Simulation summary

* PbTa2O6 (lead metatantalate) (space group Pmma): GGA-PBEsol formation energy -2.55 eV/atom
* C4H6O2Se2 (space group P-1): r2SCAN+D4 formation energy -0.36 eV/atom
* CoCu4In7 (space group Cmm2): GGA-PBEsol formation energy 0.07 eV/atom
* ScHfIrCo (space group F-43m): MACE-MPA-0 (machine-learned potential) formation energy -0.73 eV/atom
* SrPdZnAsSb (space group P4/nmm): MS-B86bl formation energy -0.65 eV/atom
* ZnSn2Se3 (space group Immm): r²SCAN formation energy -0.41 eV/atom
* Ag2HgSiSe2Te2 (space group Cm), Cm-ordered, unlike-pair fraction 58%: TM (remark: doubtful: it includes the strain energy of another functional's geometry) formation energy -0.08 eV/atom
* ordered TiAuAl0.5In0.5 (space group P-4m2): HSE formation energy -0.38 eV/atom
* InPbTe2 (space group P4/mmm): HSE (remark: doubtful: it includes the strain energy of another functional's geometry) formation energy -0.38 eV/atom
* CO (carbon monoxide) (space group F-43m): optPBE-vdW formation energy 2.05 eV/atom
* VRuIrSi3 (space group Pmm2): RPA@r2SCAN formation energy -0.34 eV/atom
* Re4Fe2PtNi3 (space group P4mm): r²SCAN (remark: doubtful: it includes the strain energy of another functional's geometry) formation energy 0.15 eV/atom
* Ba2InO3Br (space group P4/nmm): GGA-PBEsol formation energy -2.35 eV/atom
* GeH3Cl (space group Cmc21): PET-OMat-S+D3(BJ) (machine-learned potential) formation energy -0.28 eV/atom
* Cs4MgCdSn2 (space group Cm): GGA-PBEsol formation energy -0.20 eV/atom
* Fe6PtGe (space group P4/mmm): r²SCAN (remark: doubtful: it includes the strain energy of another functional's geometry) formation energy -0.07 eV/atom
* NaCl-type mercury selenide, relaxed from I4/mmm: HSE (remark: doubtful: it includes the strain energy of another functional's geometry) formation energy -0.10 eV/atom; vs measured: HgSe (F-43m): formation enthalpy = -43.3 kJ/mol
* Ni2Cu2InBi (space group P-6m2): PET-OMat-S (machine-learned potential) formation energy 0.13 eV/atom
* YSc2Au3 (space group P4/mmm): r²SCAN formation energy -0.89 eV/atom
* NaCaSb (space group F-43m): LDA formation energy -0.81 eV/atom
* Hf6ZnBi2 (space group P-62m): SCAN (remark: doubtful: it includes the strain energy of another functional's geometry) formation energy -0.24 eV/atom
* ordered Hg0.75Zn0.25S (space group Amm2): GGA-PBEsol formation energy -0.31 eV/atom
* VCuIn2 (space group P4/mmm): LDA (remark: doubtful: it includes the strain energy of another functional's geometry) formation energy 0.11 eV/atom
* HoAs2O4I (space group P4/mmm): mBEEF (remark: doubtful: it includes the strain energy of another functional's geometry) formation energy -1.76 eV/atom